DFT results

compound & symmetry & lab value & functional & remark & result \\
\hline
NdFe4Al8 & I4/mmm & - & r2SCAN & - & color coordinate L* 75; a* value 4; b* 1; CIELAB chroma 4 \\
Rb2Ag2SnTe4 & Fmm2 & - & r2SCAN+rVV10 & - & electron density-of-states effective mass 0.39 m0; effective DOS N$_c$ (T = 300 K) 6.1e+18 cm⁻³; ΔE to next CB 1.87 eV; hole effective mass m$_h$* 0.62 m0; density-of-states mass m$_d$* for holes 0.91 m0; effective density of states at the valence band edge at 300 K 2.2e+19 cm⁻³ \\
Ac$_2$Pa$_2$O$_7$ & Fd$\bar{3}$m & - & r2SCAN & - & magnetization M 0.00 μ_B/atom \\
SrGeSe$_3$ & C2/m & - & r2SCAN + SOC & - & r2SCAN band gap with spin-orbit coupling 1.48 eV \\
ferroelectric LiTaO$_3$ & - & shear modulus 92.02 GPa (trigonal, 298 K, Hill average of measured adiabatic single-crystal elastic constants), Young's modulus 200 GPa (approximate value), Poisson's ratio 0.207 (trigonal, 298 K, Hill average of measured adiabatic single-crystal elastic constants), density 7.46 g/cm³ (trigonal (3m), single crystal), bulk modulus 124.6 GPa (single crystal, 298 K, constant E, Reuss value from measured single-crystal elastic constants) & r2SCAN & - & shear modulus 92.7 GPa; E 226 GPa; Poisson ratio 0.22; density 7.45 g/cm3; bulk modulus under hydrostatic loading 132 GPa; A^U 0.07 \\
Sc$_2$Hf$_2$N$_3$ & C2/m & - & r2SCAN & - & electric field gradient V$_{zz}$ at Sc 0.68 ×10²¹ V/m²; electric field gradient asymmetry η at the scandium nucleus 0.67; absolute value of the nuclear quadrupole coupling constant of scandium 3.64 MHz; highest NQR transition frequency for Sc 0.743 MHz; electric field gradient V$_{zz}$ at Hf -17.0 ×10²¹ V/m²; electric field gradient asymmetry η at the hafnium nucleus 0.01 \\
Sc$_4$Cu$_3$Ag & Pmmm & - & r2SCAN & - & V/N 17.7 Å^3/atom \\
Ba2Au6SnSb & C2/m & - & r2SCAN & - & resistivity × MFP, worst axis 35.2 ×10⁻¹⁶ Ω m² \\
KMn(CO3)(PO4) & P21 & - & r2SCAN+U & - & V/N 12.9 Å^3/atom \\
ZrNi$_6$Al & P4/mmm & - & r2SCAN & - & bandwidth of hyperbolic dispersion 0.00 eV; mean imaginary part of the interband dielectric function from 800 to 2500 nm 39 \\
P$_3$TeO$_9$ & Cc & - & r2SCAN shifted to the HSE06 gap & - & refractive index at 589 nm normal to the bc plane 1.75; refractive index along the c axis at 589 nm 1.81; refractive index for 589 nm light polarised parallel to the b-axis 1.84 \\
Ca$_2$CoRhSn$_4$ & Amm2 & - & r2SCAN & - & intraband plasma frequency 2.95 eV; RMS Fermi velocity 4.16 ×10⁵ m/s; bulk resistivity × electron mean free path 25.4 ×10⁻¹⁶ Ω m²; minimum plasma frequency 2.82 eV; maximum Drude plasma frequency 3.04 eV; ρλ product along the best axis 24.3 ×10⁻¹⁶ Ω m² \\
Nb2CoSi2 & Immm & - & r2SCAN & - & real permittivity ε′ at 633 nm 4.9; imaginary part of the dielectric function at 633 nm 23 \\
Ta$_3$Mo$_4$ & R$\bar{3}$m & - & r2SCAN & metallic, and in good metals electrons carry most of the heat & electronic heat conductivity λ$_e$ at 300 K by the Wiedemann–Franz–Lorenz law 140 W/m-K; K/G 2.32; speed of longitudinal sound waves 5.39 km s⁻¹; transverse acoustic velocity 2.82 km s⁻¹; mean sound velocity v$_m$ 3.16 km s⁻¹; Debye characteristic temperature 369 K; lower limit of lattice thermal conductivity 0.95 W/m-K \\
KHSO$_5$·H$_2$O & C2/c & - & r2SCAN+rVV10 & - & second-order elastic constant C$_{46}$ -2.5 GPa \\
TbMnSi & P4/nmm & - & r2SCAN & - & K$_0$ 86 GPa \\
Y$_4$ZnSi$_3$ & Pmm2 & - & r2SCAN & - & formation energy -0.78 eV per atom \\
AgPd2Te4 & P2/m & - & r2SCAN+rVV10 & - & reflectivity for light of wavelength 450 nm 57 %; reflectivity for light of wavelength 550 nm 61 %; reflectivity for light of wavelength 633 nm 65 %; reflectivity for light of wavelength 650 nm 65 % \\
Rh$_{14}$CuZn & P4/mmm & - & r2SCAN & - & reflectivity for light of wavelength 450 nm 74 %; reflectivity for light of wavelength 550 nm 78 %; reflectivity for light of wavelength 633 nm 81 %; reflectivity for light of wavelength 650 nm 81 % \\
Cr(Se$_2$O$_5$)(HSeO$_3$) & P2$_1$/c & - & r2SCAN+U & - & formation energy relative to the convex hull 0.0 meV per atom; density 3.91 g/cm3 \\
hexagonal Bi2Ge2Te5 & P-3m1 & - & r2SCAN+rVV10 & - & ε$_2$^inter(3 eV) 15; ε$_2$^inter(5 eV) 4.1 \\
In2(C2O4)(SeO3)2·4H2O & P-1 & - & HSE06 & - & computed smallest valence-to-conduction band separation at the same k-point 5.32 eV; computed band gap with SOC 5.08 eV \\
Nb$_2$Co$_2$Zn & P4/mbm & - & r2SCAN & metallic, and in good metals electrons carry most of the heat & K/G 2.23; speed of longitudinal sound waves 5.69 km s⁻¹; transverse acoustic velocity 3.02 km s⁻¹; mean sound velocity v$_m$ 3.37 km s⁻¹; Debye characteristic temperature 414 K; lower limit of lattice thermal conductivity 1.1 W/m-K \\
Au$_4$GeP$_{10}$ & R3m & - & HSE06 & - & computed electronic band gap 0.00 eV \\
VO(PO4) & P4/n & - & HSE06 & - & computed smallest valence-to-conduction band separation at the same k-point 3.38 eV; computed band gap with SOC 3.10 eV \\
CsNaTe & P4/nmm & - & r2SCAN+rVV10 shifted to the HSE06 gap & - & E$_{onset}$ (direct absorption, α = 1/μm) 3.03 eV; computed absorption onset energy minus bandgap 0.13 eV; E$_{onset}$ (direct absorption, α = 10/μm) 3.60 eV; optical absorption coefficient for vertical transitions at a wavelength of 589 nm 0.00 per μm; photovoltaic efficiency limit of a 0.5 μm film from direct optical transitions 4.0 % \\
MgAuGa2 & Cmcm & - & r2SCAN & - & V/N 17.9 Å^3/atom \\
Sr$_6$Ca$_2$Mg & P4$_2$/mnm & - & r2SCAN & - & minimum strontium–magnesium bond distance d$_{min}$ 3.76 angstrom; minimum strontium–calcium bond distance d$_{min}$ 3.92 angstrom \\
SrLaMn2O6 & I-42m & - & HSE06 & - & computed electronic band gap 0.00 eV \\
LaTiTaGe2 & I-4m2 & - & r2SCAN & - & density of electronic states at ε$_F$ 0.63 per eV per atom \\
CuN$_3$ & I4$_1$/amd & - & r2SCAN+rVV10 shifted to the HSE06 gap & - & refractive index for 589 nm light polarised normal to the c axis 2.48; refractive index along the c axis at 589 nm 3.72 \\
BaAg$_2$In$_2$ & Pnma & - & r2SCAN & - & Ba 5d PDOS at E$_F$ (states/eV/Ba atom) 0.76; Ag 4d PDOS at E$_F$ (states/eV/Ag atom) 0.070; In 5s PDOS at E$_F$ (states/eV/In atom) 0.057; In 5p PDOS at E$_F$ (states/eV/In atom) 0.89 \\